| compound | space group | system | functional | remark | result |
|---|---|---|---|---|---|
| zirconium | - | thin (10-10)-oriented layer, about 11 Å thick, with titanium in place of the outermost zirconium | GGA-PBEsol | - | mean density of states in a window of roughly ±0.2 eV centred on E$_F$ 1.552 states/eV per atom; spin polarization near the Fermi level 13.30 %; largest single-site spin moment (m$_{max}$) 0.672 μ_B |
| AuZn | P63/mmc | (10-10) surface, 3.4 Å film | rev-vdW-DF2 | - | mean density of states in a window of roughly ±0.2 eV centred on E$_F$ 0.361 states/eV per atom |
| LaNi$_2$Si | No. 166 | (11-20) surface plane, t$_{film}$ = 8.0 Å | GGA-PBE | - | mean density of states in a window of roughly ±0.2 eV centred on E$_F$ 0.809 states/eV per atom |
| AuCd-type MoPt | - | - | GGA-PBEsol | - | mean density of states in a window of roughly ±0.2 eV centred on E$_F$ 0.723 states/eV per atom; average electron speed at the Fermi level 3.732 10⁵ m/s |
| L12 AuCu$_3$ | - | (111) surface plane, t$_{film}$ = 4.3 Å | MS2 | doubtful: the k-mesh, or the interpolation on it, may be too coarse | mean density of states in a window of roughly ±0.2 eV centred on E$_F$ 0.312 states/eV per atom |
| ThPd$_2$Si$_2$ | No. 139 | (100) surface plane, t$_{film}$ = 8.4 Å | r²SCAN | - | mean density of states in a window of roughly ±0.2 eV centred on E$_F$ 0.652 states/eV per atom |
| tetragonal diplatinum silicide | - | (100) surface plane, t$_{film}$ = 3.9 Å | GGA-PBE | doubtful | mean density of states in a window of roughly ±0.2 eV centred on E$_F$ 0.429 states/eV per atom |
| CaCO | - | (100) film, about 9 Å thick, with Si for the outermost C | GGA-PBEsol | - | mean density of states in a window of roughly ±0.2 eV centred on E$_F$ 0.543 states/eV per atom |
| 1T-titanium diselenide | No. 164 | - | r²SCAN | - | mean density of states in a window of roughly ±0.2 eV centred on E$_F$ 0.230 states/eV per atom; average electron speed at the Fermi level 3.257 10⁵ m/s |
| CaF2-type cobalt disilicide | - | (111) surface plane, t$_{film}$ = 15.5 Å | LDA | - | mean density of states in a window of roughly ±0.2 eV centred on E$_F$ 0.472 states/eV per atom |
| cupric oxide | No. 131 | (101) surface plane, t$_{film}$ = 5.0 Å | r²SCAN+D3(BJ) | - | mean density of states in a window of roughly ±0.2 eV centred on E$_F$ 0.580 states/eV per atom |
| Cr$_3$TaCN$_3$ | No. 156 | (11-20) surface plane, t$_{film}$ = 5.5 Å | GGA-PBE | doubtful | mean density of states in a window of roughly ±0.2 eV centred on E$_F$ 0.807 states/eV per atom |
| L12 Ni$_3$Mn | - | (111) surface plane, t$_{film}$ = 6.1 Å | GGA-PBE | - | mean density of states in a window of roughly ±0.2 eV centred on E$_F$ 1.310 states/eV per atom; spin polarization near the Fermi level -28.62 %; largest single-site spin moment (m$_{max}$) 3.529 μ_B |
| NbMo | Cmmm | (010) surface, 9.1 Å film | GGA-PBEsol | - | mean density of states in a window of roughly ±0.2 eV centred on E$_F$ 0.898 states/eV per atom |
| orthorhombic TiNiSi | No. 62 | (100) surface plane, t$_{film}$ = 6.1 Å | LDA | - | mean density of states in a window of roughly ±0.2 eV centred on E$_F$ 0.798 states/eV per atom |
| Ti$_2$NbCN$_2$ | No. 71 | (001) surface plane, t$_{film}$ = 18.3 Å | GGA-PBE | - | mean density of states in a window of roughly ±0.2 eV centred on E$_F$ 0.418 states/eV per atom |